Calculated properties

| formula | symmetry | functional | shear modulus [GPa] | Young's modulus [GPa] | expt. |
|---|---|---|---|---|---|
| LaCoO3 (lanthanum cobaltite) | P-1 | r²SCAN+U | 78 | 204 | LaCoO3 (R-3c): Young's modulus 83 GPa (ceramic) |
| SrMg2Fe2Cu2P4 | I4mm | PBEsol | 56 | 142 | - |
| CdZn2TeSe2 | Cc | r²SCAN+rVV10 | 22 | 59 | - |
| Ti2OsO6 | P21/c | r²SCAN+U | 95 | 253 | - |
| Fe8Si | R-3 | r²SCAN | 82 | 213 | - |
| MoF4 (molybdenum tetrafluoride) | C2/c | r²SCAN+U+rVV10 | 19 | 46 | - |
| MnPdTeO6 | P312 | r²SCAN+U | 74 | 190 | - |
| Mn2FeBe | Imm2 | r²SCAN | 67 | 164 | - |
| V2SnC MAX phase | - | r²SCAN | 82 | 204 | - |
| CuTiO3 (copper titanate) | P1 | r²SCAN+U | 93 | 241 | - |
| MnAl5 | P-62m | r²SCAN | 57 | 138 | - |
| ScOsO4 | I4_1md | r²SCAN | 87 | 231 | - |
| Cs2Ba3Bi4 | P2_1/c | r²SCAN+rVV10 | 14 | 34 | - |
| Th2BTe | R-3m | r²SCAN+rVV10 | 52 | 131 | - |
| CdNiO2 | R-3m | r²SCAN | 68 | 182 | - |
| SrRh5As2 | Immm | r²SCAN | 64 | 170 | - |